Calculated properties

Formula & Space group & Theory & Largest lasting moment of a d shell in the paramagnet [μB] & Largest instantaneous moment of a d shell [μB] & Mass enhancement of the quasiparticles \\
\hline
palladium lead iodide (PdPbI6) & R-3m & PBEsol+DMFT & 0.002 & 0.795 & 1.007 \\
Hf2ZrFe4Ge4 & Immm & PBEsol+DMFT & 0.689 & 1.870 & 1.730 \\
intermetallic Co3RuAl4 & Im-3m & PBEsol+DMFT & 0.077 & 1.326 & 1.326 \\
intermetallic Co4Cu3Al & Cm & PBEsol+DMFT & 0.756 & 1.590 & 2.006 \\